Computed values

CoNi₂ in C2/c, No. 15, (001) face, 12.0 Å thin film by DFT-r2SCAN -> net magnetization 1.12 Bohr magnetons per atom
K₂SiAs₂ in Ibam, No. 72, neutral hydrogen interstitial defect, 30-atom supercell by DFT (LDA) -> computed largest Eg near the Fermi energy 0.832 eV, computed highest occupied to lowest unoccupied eigenvalue gap 0.000 eV
CsZn₄P₃ in P4/mmm, No. 123, strontium-on-cesium substitution, 1 out of 4 by DFT-PBEsol (remark: doubtful) -> substitution energy E_sub -0.31 eV
CaNi₂P₂O₈ in R3̄, No. 148, neutral missing calcium atom, 52-atom supercell, elemental reference states by DFT-HSE06 (remark: doubtful: it includes the strain energy of another functional's geometry) -> ΔEf 11.19 eV
CaHf₂Ir₂ in I4/mmm, No. 139, (100) face, 6.6 Å thin film by vdW-DF-cx -> vacuum work function 3.25 eV
LaMnSi in P4/nmm, No. 129, (100) face, 6.0 Å thin film by MACE-MPA-0 (machine-learned potential) -> γ_surf 0.93 J m⁻²
Ba₂PbF₆ in Immm, No. 71, (001) face, 19.2 Å thin film by SOGGA -> E_vac − E_CBM 0.62 eV
La₂YGaN in P4/mmm, No. 123, neutral gallium-on-lanthanum antisite, 30-atom supercell, elemental reference states by r2SCAN+SOC (remark: doubtful: it includes the strain energy of another functional's geometry) -> ΔEf 2.29 eV
PtTa2Se6 in C2/m, sheet, 2 layers by r2SCAN+rVV10 (remark: doubtful) -> vacuum work function 5.16 eV
Ti₃VAl₂N₂ in P3m1, No. 156 by PET-MAD-S 1.6 (machine-learned potential) -> compression modulus 140 GPa
MgCd₂Hg₂Se₅ in I4̄m2, No. 119 by mTASK -> average electron effective mass 0.15 m₀
DySI in Pmmn, No. 59, two-dimensional structure, 2-layer slab by DFT (LDA) (remark: not the ground state) -> maximum local spin moment 5.031 μ_B
CrMoCN in P3m1, (11-20) surface, 4.2 Å film by BEEF-vdW (remark: doubtful: it includes the strain energy of another functional's geometry) -> γ_surf 2.88 J m⁻²
Ta₃TiC₄ in R3̄m, No. 166, (112̄0) face, 6.2 Å thin film by DFT-PBEsol -> γ_surf 3.76 J m⁻²
Zr2Nb in P4/nmm, (100) surface, 8.3 Å film by DFT-PBEsol -> vacuum work function 3.40 eV
AlB2-type WB₂ by DFT-HSE06 -> density of states N(E) averaged over approximately EF ± 0.4 eV 0.390 states/eV per atom
SO3 in P21/c, H substituting for O (site 1 of 3), 1 in 24 by HSE06+D3(BJ) -> computed largest Eg near the Fermi energy 3.418 eV, computed highest occupied to lowest unoccupied eigenvalue gap 2.758 eV, total magnetic moment per cell 1 μ_B, maximum local spin moment 0.216 μ_B
TiTaN in P3m1, No. 156 by DFT (LDA) -> density of states N(E) averaged over approximately EF ± 0.4 eV 0.338 states/eV per atom
IrSnS4 in P2/m, sheet, 1 layer by rVV10 -> cleavage energy Ecl 0.61 J m⁻²
W2NiP3 in C2/m, (100) surface, 18.2 Å film by DFT-r2SCAN -> mean nearest-neighbour distance 2.335 Å, film thickness t from the outermost nuclear positions 16.97 Å, shortest interatomic distance d_min 2.234 Å
ZrOTe in P4/nmm, No. 129, selenium-on-tellurium substitution, 1 out of 8 by r2SCAN+D3(BJ) -> computed largest Eg near the Fermi energy 0.901 eV, computed highest occupied to lowest unoccupied eigenvalue gap 0.901 eV
La₄HF₃Cl₈ in Imm2, No. 44 by r2SCAN+D3(BJ) -> formation energy from the elements -3.08 eV atom⁻¹
HfZrBiSb in P-3m1 by HSE12s -> density of states N(E) averaged over approximately EF ± 0.2 eV 0.290 states/eV per atom
Hf₂V₂SiGe in Cmcm, No. 63 by LAK -> density of states N(E) averaged over approximately EF ± 0.4 eV 0.487 states/eV per atom
BaZnSe₂ in P4₂/m, No. 84, indium-on-zinc substitution, 1 out of 8 by SevenNet-0 (machine-learned potential) -> substitution energy E_sub 0.37 eV
HgZn₄Se₂Te₃ in R3m, No. 160, (112̄0) face, 6.3 Å thin film by DFT-HSE06 -> computed Eg^dir 2.303 eV
Y₅PtAu₄ in P4/mmm, No. 123 by DFT-HSE06 (remark: doubtful: it includes the strain energy of another functional's geometry) -> formation energy from the elements -0.98 eV atom⁻¹
Cd2HgSSe2 in I-4m2, (100) surface, 4.3 Å film by DFT-PBEsol -> γ_surf 0.26 J m⁻²
CaPtAl, (100) film, about 7 Å thick, with Si for the outermost Al by DFT-PBEsol -> density of states N(E) averaged over approximately EF ± 0.2 eV 0.389 states/eV per atom
MoAl₄ in Cm, No. 8, platinum-on-molybdenum substitution (10-fold site), 1 out of 6 by optB86b-vdW (remark: doubtful: it includes the strain energy of another functional's geometry) -> substitution energy E_sub -0.76 eV
Pt3Pd2Zn4 in P-3m1 by DFT-PBEsol -> density of states N(E) averaged over approximately EF ± 0.2 eV 0.276 states/eV per atom
MgCd4Se2Te3 in Cm, (010) surface, 6.7 Å film by r2SCAN+rVV10 -> IP 5.75 eV